Simulation summary

| Formula | Space group | Functional | Calculated G0W0+SOC direct band gap [eV] | Calculated energy difference between the lowest direct and fundamental quasiparticle gaps (G₀W₀ including spin–orbit coupling) [eV] |
|---|---|---|---|---|
| K2IrTlH6 | Fm-3m, no. 225 | G₀W₀@r2SCAN (with r2SCAN's spin-orbit coupling added) | 2.71 | 0.00 |
| Zr2Se3S | R-3m | G₀W₀@r2SCAN (with r2SCAN's spin-orbit coupling added) | 0.89 | 0.00 |
| chalcopyrite cadmium silicon phosphide | - | G₀W₀@r2SCAN (with r2SCAN's spin-orbit coupling added) | 2.17 | 0.00 |
| AlSiTe3 | R-3, no. 148 | G₀W₀@r2SCAN (with r2SCAN's spin-orbit coupling added) | 2.13 | 0.13 |
| ScSiTe3 | R-3, no. 148 | G₀W₀@r2SCAN (with r2SCAN's spin-orbit coupling added) | 1.96 | 0.51 |
| LiBiS2 | R-3m | G₀W₀@r2SCAN (with r2SCAN's spin-orbit coupling added) | 1.42 | 0.00 |
| RaAsS3 | C2/m, no. 12 | G₀W₀@r2SCAN (with r2SCAN's spin-orbit coupling added) | 3.18 | 0.00 |
| LiBeP | R-3m, no. 166 | G₀W₀@r2SCAN | 3.40 | 1.27 |
| LaOI | P4/nmm | G₀W₀@r2SCAN (with r2SCAN's spin-orbit coupling added) | 5.82 | 0.00 |
| AgGaI4 | I-4, no. 82 | G₀W₀@r2SCAN (with r2SCAN's spin-orbit coupling added) | 3.75 | 0.00 |
| Ba2AsBr | R-3m | G₀W₀@r2SCAN (with r2SCAN's spin-orbit coupling added) | 2.25 | 0.00 |
| anti-Ruddlesden–Popper Ba4As2O | - | G₀W₀@r2SCAN (with r2SCAN's spin-orbit coupling added) | 1.55 | 0.00 |
| KCaI3 | Pnma | G₀W₀@r2SCAN (with r2SCAN's spin-orbit coupling added) | 5.85 | 0.00 |
| NaBiCr2O8 | I-4m2, no. 119 | G₀W₀@r2SCAN (with r2SCAN's spin-orbit coupling added) | 4.10 | 0.12 |
| strontium bromate | Fdd2, no. 43 | G₀W₀@r2SCAN (with r2SCAN's spin-orbit coupling added) | 7.62 | 0.14 |
| barium cadmium pyrophosphate | P-1, no. 2 | G₀W₀@r2SCAN (with r2SCAN's spin-orbit coupling added) | 7.11 | 0.14 |
| Ag2TeI6 | P-31m, no. 162 | G₀W₀@r2SCAN (with r2SCAN's spin-orbit coupling added) | 1.71 | 0.00 |
| Cs3CdCl5 | I4/mcm, no. 140 | G₀W₀@r2SCAN (with r2SCAN's spin-orbit coupling added) | 6.67 | 0.00 |
| SrSiH6 | R-3 | G₀W₀@r2SCAN (with r2SCAN's spin-orbit coupling added) | 5.27 | 0.98 |
| Rb2PtCl2F4 | I4/mmm, no. 139 | G₀W₀@r2SCAN (with r2SCAN's spin-orbit coupling added) | 4.78 | 0.00 |
| CsInH4 | I-42m, no. 121 | G₀W₀@r2SCAN (with r2SCAN's spin-orbit coupling added) | 7.56 | 0.14 |
| NaTlO | C2/m, no. 12 | G₀W₀@r2SCAN (with r2SCAN's spin-orbit coupling added) | 2.26 | 0.56 |
| CsLiZnS2 | I-4m2, no. 119 | G₀W₀@r2SCAN (with r2SCAN's spin-orbit coupling added) | 4.52 | 0.00 |
| Te2SO7 | Pmn21, no. 31 | G₀W₀@r2SCAN (with r2SCAN's spin-orbit coupling added) | 5.71 | 0.13 |